rhombohedral Al₃O₆V (R3) was studied in r2SCAN+U, where its shear modulus equals 124 GPa and its Young's modulus equals 320 GPa. The (110) surface of IrGe4As3 (P1) was studied in r2SCAN+rVV10 (remark: may be polar), where its surface energy equals 1.29 J/m2. Within a learned potential, on slabs that it relaxed and DFT didn't, triclinic CsSnTe₂ (P1̄) is found to have a mean surface energy of the equilibrium shape, from slabs that a learned potential relaxed and DFT didn't of 0.18 J/m², a share of the equilibrium shape on its main form of face, from slabs that a learned potential relaxed and DFT didn't of 34 %, a flatness of the equilibrium shape, from slabs that a learned potential relaxed and DFT didn't of 1.13, an elongation of the equilibrium shape, from slabs that a learned potential relaxed and DFT didn't of 1.3 and a sphericity of the equilibrium shape, from slabs that a learned potential relaxed and DFT didn't of 0.86. Within HSE06+D3, rhombohedral Cd₅Cl₁₀H₂MnO₂ (R3̄m) is found to have a computed band gap of 1.98 eV. Within r²SCAN, SrPtTe (P213) is found to have a volume of 28.1 Å³/atom. Within r²SCAN, Li2Hf3N4 (P63mc) is found to have a density of 10.46 g/cm³, an energy above competing phases of 65 meV/atom, a cohesive energy of 6.16 eV/atom and a states at Fermi level of 0.20 per eV per atom. In experiments on GaAsO4 (P3121), the formation enthalpy is -240.6 kcal/mol (298 K). Within r2SCAN+rVV10, orthorhombic gallium arsenate (Cmcm) is found to have a formation energy of -1.69 eV/atom. Within r2SCAN+D4, orthorhombic Hf₂NO₂ (Immm) is found to have a formation energy of -2.95 eV/atom.